[r2SCAN+rVV10] CdSnS2 (P4/mmm), tin-site gallium (GaSn), 1 in 8: density of states within about 0.4 eV of the Fermi level = 0.162 states/eV per atom
[r2SCAN meta-GGA] Ca4PdN2 (Cmcm), Sc substituting for Ca (4-fold site), 1 in 16: lattice constant a = 3.631 Å, lattice constant b = 11.97 Å, lattice constant c = 12.42 Å, change in volume per atom = -1.208 %
[r2SCAN+D3(BJ)] Au3CuIn2Sn6 (P-3m1): calculated band gap = 0.00 eV
[optPBE-vdW] Ta2CrMn3 (R-3m), tantalum-site vanadium, 1 in 8: density of states within about 0.4 eV of the Fermi level = 1.252 states/eV per atom, spin polarisation near the Fermi level = 10.51 %, net spin moment of the cell = 12.1 μB, largest spin moment on one atom = 1.178 μB